DFT results

Task: estimate the mBEEF result for β-CeZnPO.
Answer: mean density of states in a window of roughly ±0.2 eV centred on EF 0.295 states/eV per atom, near-EF spin polarization 100 % and maximum spin magnetic moment on a single atom 0.907 Bohr magnetons